Simulation summary

MgSnI5Br, two-dimensional crystal by LDA (remark: doubtful: it includes the strain energy of another functional's geometry) => energy of mixing from MgSnBr6 and MgSnI6 as such sheets 1.757 meV/atom
Ga3NO3 (P63/m), (0001) surface, 6.2 Å film by SevenNet-0 (machine-learned potential) => surface energy 0.95 J/m2
rhombohedral TiHfCN (No. 160), neutral hafnium monovacancy (V_{Hf}), 28-atom cell, μ_i = μ_i(pure element) by r2SCAN => formation energy 5.21 eV
Cu3VSe3S (R3m) by PBE (remark: doubtful) => mean electronic relative permittivity 7.917, long-wavelength refractive index (mean over directions) 2.814